{"formula": "Hf(NH3) adsorbed on HfN(100) exposing both Hf and N atoms", "xc": "rev-vdW-DF2", "remark": "the program warned about an electronic state", "shortest bond from adsorbate Hf to surface N [Å]": 2.11, "shortest bond from adsorbate Hf to surface Hf [Å]": 3.07, "Hf-N bond length within the adsorbate [Å]": 2.36, "N-H bond length within the adsorbate [Å]": 1.03}